DFT results

With ωB97X-D3(BJ), we obtain for gaseous RhCp(PF3)⁺ (doublet, cation of: (cyclopentadienyl)(trifluorophosphine)rhodium) a vibrational zero-point energy of 2.614 eV.